Calculated properties

When Cu at the Ti position in anatase titanium dioxide (I4_1/amd) (overall spin moment 2 μB when the defect charge is -1, 1 μB when it is -2) is calculated with HISS (remark: a lower electronic state was found; such values missed their lab check), the energy released on relaxing charge state -1 from the equilibrium geometry of charge state -2 to its own is 1.21 eV, the Huang–Rhys factor on the q = -1 potential energy surface, starting from the q = -2 structure is 24, the effective vibrational energy ħΩ of the charge -1 state along the -1/-2 configuration coordinate is 45 meV, the energy released on relaxing charge state -2 from the equilibrium geometry of charge state -1 to its own is 1.26 eV, the Huang–Rhys factor on the q = -2 potential energy surface, starting from the q = -1 structure is 30 and the effective vibrational energy ħΩ of the charge -2 state along the -1/-2 configuration coordinate is 36 meV.
We ran r²SCAN on r²SCAN+rVV10 geometries on an Al atom (bonded to 3 Cl, and to 2 N of the surface) of intact adsorbed AlCl3 on AlN(10-10) with one NH2 on each surface Al atom and one H on each surface N atom (adsorption density 1.08 nm⁻²) and found that its atoms-in-molecules (AIM) charge on Al in the ground state is 2.42 e, its final-state Bader charge of Al, including the core-hole charge is 2.61 e and its change in adsorbate Bader electron population from the ground state to the core-hole state (overestimates electron transfer) is 0.34.
When a 5-layer stack of WS2 in AbA BcB CbC AcA CbC stacking (sites lettered from the bottom, anions in capitals) is calculated with optB86b-vdW (remark: not checked against measurements; this method probably binds layers somewhat too strongly), the interlayer binding energy per unit area per interface is 25.18 meV Å⁻².
When Be/Hf co-substituted wurtzite GaN with cation-site fractions of 8.33% Be and 8.33% Hf (single-domain, fully relaxed Ga40Be4Hf4N48 supercell, one special quasi-random structure) is calculated with r²SCAN+rVV10 (remark: this method missed its lab check), the piezoelectric coefficient d33 is 4.0 pm/V, the piezoelectric coefficient d31 is -1.8 pm/V, the piezoelectric coefficient d15 is -3.0 pm/V and the d33,f with in-plane substrate clamping, along c is 2.81 pm/V.
We ran r²SCAN-D4//ωB97X-D3(BJ) on the gas-phase dissociative electron attachment e⁻ + La(OH)(OiPr)2 → La(OH)(OiPr) + OiPr⁻ (remark: not checked against measurements) and found that its thermochemical threshold E_th(0 K) is 2.81 eV.
When Y at the Ru position in tetragonal Al3Ru2 (I4/mmm) (chemical-potential range limited by precipitation of the pure elements or by vacancies forming spontaneously, without other compounds as competing phases) is calculated with PBEsol on r²SCAN geometries (remark: not checked against measurements), the defect formation energy of dissolved Y, Ru-rich chemical potentials, bulk Y reference is 2.47 eV and the defect formation energy of dissolved Y, Al-rich chemical potentials, bulk Y reference is 0.79 eV.
When zinc blende ZnO with S on 2.08% of the anion sites (stress-free, Zn48O47S cell) is calculated with LDA (remark: not checked against measurements), the lattice parameter a is 4.506 angstrom.
When Pb on Mg's site in MgO (Fm-3m) (charge +2, no free-carrier scattering, 1e20 defects/cm³) is calculated with HSE06 (partly with r²SCAN force constants) + T-matrix and Boltzmann transport (remark: the same calculation in r2SCAN missed its lab check on dopants that give free carriers; the defect's scattering is probably a little low), the lattice contribution to thermal conductivity at room temperature including boundary scattering with L_b = 20 nm is 15.5 W/m·K, the lattice contribution to thermal conductivity at room temperature including boundary scattering with L_b = 100 nm is 22.6 W/m·K and the lattice contribution to thermal conductivity at room temperature including boundary scattering with L_b = 1000 nm is 28.2 W/m·K.
We ran r²SCAN-D4/SMD//B3LYP-D4 on Ge–Ge bond scission by OH⁻ in water for the germanium model cluster GeH2(GeH3)–GeH3 (4 extra explicit H2O, [etchant] = 1 M, direct route, no adduct) (remark: this method missed its lab check; ωB97M-V's barriers for Ge and SiGe are far above those from measured etch rates) and found that its overall free-energy barrier ΔG‡ (25 °C, largest climb from the reactants or any earlier minimum) is 99.1 kJ mol⁻¹ and its base-10 logarithm of the per-bond Eyring rate in s⁻¹ at 25 °C and an etchant concentration of 1 mol L⁻¹ is -4.6.
When a slab model of the monoclinic Hf0.5Zr0.5O2 (011) surface (P21/c, free-standing, 8 cation layers) (alternating Hf/Zr layers, coverage of 1 NH3 per 38 Å² surface cell on each side) is calculated with r²SCAN+rVV10 (remark: not checked against measurements; sensitive to the arrangement of H), the average bond length in cation layer 1 from the surface with the higher vacuum level is 2.096 angstrom, the average bond length in cation layer 2 from the surface with the higher vacuum level is 2.134 angstrom, the average bond length in cation layer 3 from the surface with the higher vacuum level is 2.131 angstrom, the average bond length in cation layer 4 from the surface with the higher vacuum level is 2.132 angstrom, the average bond length in cation layer 5 from the surface with the higher vacuum level is 2.132 angstrom and the average bond length in cation layer 6 from the surface with the higher vacuum level is 2.132 angstrom.
When the gas-phase Mo(C2H5)Cl3···Zn(C2H5)2 adduct formed prior to ligand exchange to Mo(C2H5)2Cl2 and Zn(C2H5)Cl (2S+1 = 3) is calculated with ωB97X-D3(BJ) (ωB97X-V for some structures), the ΔS with respect to the free reactants at 298 K and 1 bar is -187.6 J/(mol K).
We ran r2SCAN on a Zn atom (neighbours O at 1.94, 1.97, 2.04 and 2.05 Å; nearest metal Ga at 3.18 Å; 5.08 Å from the defect) at an O vacancy holding one H (charge 0; as H on metal; the missing O was bonded to 2 Ga and 1 Zn; nearest metals Ga at 1.9 Å, Ga at 2.1 Å, Zn at 2.5 Å, Zn at 2.8 Å and Zn at 2.8 Å) in gallium zinc oxide (amorphous, 1 Ga per 5 Zn) (remark: not checked against measurements; a learned potential made the glass; it may ionize in a larger cell; the isotropic part lacks core polarization; this form is never the stable one in HSE06) and found that its a_iso(⁶⁷Zn) is 8.5 MHz, its ⁶⁷Zn hyperfine principal value (smallest in magnitude) is 8.1 MHz, its principal ⁶⁷Zn HFCC (middle in magnitude) is 8.3 MHz and its largest-magnitude principal value of the ⁶⁷Zn hyperfine tensor is 9.1 MHz.